{"compound": "bare Mo(110)", "system": "one impact of a neutral 25 eV Xe atom, incident along the normal, aimed at a point 0.1 Å from the highest Mo atom, on a line that passes 0.10 Å from Mo at the top and 1.47 Å from Mo 2.1 Å below the top, slab at 0 K, depths below the host's highest atom, negative above it", "method": "r2SCAN molecular dynamics", "remark": "the total energy wasn't well conserved; one trajectory, not a mean", "kinetic energy of the projectile (at 84.9 fs) [eV]": 0.11, "kinetic energy of the projectile (at 128.6 fs) [eV]": 0.08, "kinetic energy of the projectile (at 211.8 fs) [eV]": 0.29, "kinetic energy of the projectile (at 294.2 fs) [eV]": 0.98, "kinetic energy of the projectile (at 358.3 fs) [eV]": 4.78, "kinetic energy of the projectile (at 407.1 fs) [eV]": 4.79}